AM05 predicts that HfAuAl [P6̄2m, hexagonal] (remark: doubtful: it includes the strain energy of another functional's geometry) has an enthalpy of formation of -0.57 eV/atom.